compound & space group & theory & result \\
\hline
Sr$_{2}$CuO$_{4}$ & I4/mmm, #139 & r²SCAN+rVV10 & total magnetic moment per atom 0.0 μB per atom \\
CsMoSe2 & Immm & DFT (r2SCAN) & formation energy per atom -0.8 eV per atom \\